Calculated properties

tetragonal Rb4IrF10 (I4/m, no. 87)
functional: r2SCAN meta-GGA
mean atomic volume: 19.0 A^3/atom

monoclinic CuPaBO5 (C2/c, no. 15)
functional: r2SCAN meta-GGA
mean atomic volume: 10.9 A^3/atom

monoclinic C20H14F2 (P2_1/c, no. 14)
functional: r2SCAN+rVV10
NN C–H separation: 1.08 angstrom
NN C–F separation: 1.36 angstrom
nearest-neighbour spacing d(C–C): 1.37 angstrom

tetragonal LaIr3P (I4mm, no. 107), 193Ir Mössbauer effect
functional: r2SCAN meta-GGA
mean isomer shift δ with respect to metallic iridium: 0.27 mm/s

tetragonal Pd4Cu5Ag (P4/mmm, no. 123)
functional: r2SCAN meta-GGA
average imaginary part of the interband relative permittivity (800–2500 nm): 29

tetragonal BaCu4Al2 (I4/mcm, no. 140)
functional: r2SCAN meta-GGA
average volume of barium atoms by Bader partitioning: 24.6 Å^3
average volume of copper atoms by Bader partitioning: 17.6 Å^3
average volume of aluminum atoms by Bader partitioning: 12.7 Å^3

monoclinic NaTl2NpS4 (P2/m, no. 10)
functional: r2SCAN+rVV10
effective mass of electrons in the [10−1] direction: 0.37 m0
electron effective mass along b: 1.5 m0
effective mass mn* for electrons 5° away from [101]: 3.9 m0

tetragonal ordered KTa0.5Nb0.5O3 (P4mm, no. 99)
functional: r2SCAN meta-GGA
n-type DOS effective mass: 0.95 m0
CB effective density of states at 300 K: 2.3e+19 cm⁻³
ΔE to next CB: 0.32 eV
hole effective mass mh*: 1.7 m0
valence band DOS mass: 3.7 m0
valence-band effective DOS at 300 K: 1.8e+20 cm⁻³

orthorhombic ScPd2Si (Cmcm, no. 63)
functional: r2SCAN meta-GGA
reflectivity at 450 nm: 48 %
reflectivity at 550 nm: 51 %
reflectivity at 633 nm: 48 %
reflectivity at 650 nm: 49 %

ScPdSn4 (I4/mcm)
functional: r2SCAN meta-GGA
Sc 3d PDOS at EF (states/eV/Sc atom): 0.67
Pd 4d PDOS at EF (states/eV/Pd atom): 0.21
Sn 5s PDOS at EF (states/eV/Sn atom): 0.034
Sn 5p PDOS at EF (states/eV/Sn atom): 0.32

Rb4PbMg3F12 (Im-3m)
functional: r2SCAN with spin–orbit coupling
SOC-induced valence-band spin splitting: 0.00 meV
k-linear spin-splitting coefficient of the valence band: 0.00 eV Å
SOC-induced conduction-band spin splitting: 0.00 meV
linear spin-splitting coefficient of the conduction band: 0.00 eV Å

AgV4S8 (C2/m)
functional: r2SCAN meta-GGA
electronic density of states at the Fermi level N(EF): 0.15 per eV per atom